## AlSe (P63mc)
DFT-LDA results
V/N: 23.9 A^3/atom

## ordered Cd0.8Zn0.2S0.8Te0.2 (R3m)
HSE results
V/N: 26.1 A^3/atom